DFT results

HISS+SOC predicts that a slab model of the (11-20) surface of TlK (about 11 Å thick) has an ionization energy of 2.5 eV.